Calculated properties

We ran DFT (PBE) on the neutral oxygen self-interstitial in CsLiSO$_{4}$ in P6$_{3}$ (28-atom host supercell, chemical potentials taken from the elemental phases) and found that its formation energy is 1.89 eV.

When a 2D form of ordered W$_{0.5}$Mo$_{0.5}$S$_{0.5}$Se$_{1.5}$ in Cm (2-layer stack) is calculated with optB88-vdW, the calculated smallest direct gap is 1.480 eV.

When the (10$\bar{1}$0) surface plane of Li$_{3}$YBi$_{2}$ in P$\bar{3}$m1 (d$_{slab}$ = 4.0 Å) is calculated with DFT (PBEsol), the work function is 3.39 eV.

We ran PET-OMat-S+D3(BJ) (machine-learned potential) on HfSiS in P4/nmm and found that its highest zone-centre vibration of the computed cell is 417.6 cm⁻¹.